## atomistic model 2 of the all-amorphous SiO2-on-InGaZnO4 stack, In atom (bonded to 5 O at 2.07 to 2.26 Å and 1 Cl at 2.61 Å; bonded to the added Cl; 1.8 Å into the amorphous InGaZnO4 from the interface) at an O vacancy with added 2 Cl (charge 0; 1.9 Å into the amorphous InGaZnO4 from the interface) in a stack
hybrid DFT (HSE06) results
remark: one small model of the interface; includes a wider rearrangement of the stack
IAO-derived net atomic charge q(In) in the ground state: 1.20 e